{"formula": "tetragonal In3P2As", "sg": "#119", "case": "substitutional sulfur on the arsenic site, sublattice concentration 1/5", "xc": "SevenNet-0 (machine-learned potential)", "ΔE_sub [eV]": -0.5}
{"formula": "orthorhombic Ir2Pd3", "sg": "#71", "case": "(001) slab, 13.6 Å thick layer", "xc": "vdW-DF-cx", "work function [eV]": 4.9}
{"formula": "monoclinic NiPtPdAu", "sg": "#8", "xc": "PW91", "remark": "doubtful: it includes the strain energy of another functional's geometry", "E_form [eV/atom]": 0.1}
{"formula": "hexagonal WMoSe2Te2", "sg": "#187", "case": "neutral antisite molybdenum on the tellurium sublattice, 24-atom supercell", "xc": "GGA-PBE", "computed widest band gap in the vicinity of the Fermi level [eV]": 0.233, "computed energy gap between occupied and unoccupied states [eV]": 0.000}